Simulation summary

[PBE0-D3(BJ) on r²SCAN+rVV10 geometries] SrTiO₃ in non-crystalline form, reaction Ti-O + H2O → Ti-OH + H-O of one molecule with one Ti-O bond, at one 1.76 Å bond picked for a low transition state, with the attacked Ti bonded to 5 O, and the leaving O to 1 Ti and 2 Sr at angles of 96° and 141° to the bond (remark: a learned potential made the glass): calculated zone-centre energy gap of the cell prior to the molecule's arrival = 5.50 eV, calculated zone-center band gap of the supercell with the intact molecule next to the reaction site = 5.56 eV
[r²SCAN+rVV10] porous methylated silica glass (SiCOH) containing two CH3 groups per three Si (modeled by Si₂₇C₁₈O₄₅H₅₄), reaction Si-CH3 + HCl → Si-Cl + CH4 of one molecule with one Si-CH3 bond, at one 1.83 Å bond picked as typical, with the attacked Si bonded to 3 O and 1 C, and the leaving C to 3 H and 1 Si at angles of 110°, 110° and 112° to the bond (remark: the glass is a bond-switching model): calculated zone-centre energy gap of the cell prior to the molecule's arrival = 6.33 eV, calculated zone-center band gap of the supercell with the intact molecule next to the reaction site = 6.32 eV, calculated Eg (Γ point, TS) = 5.38 eV, calculated supercell band gap at Γ in the product state = 6.36 eV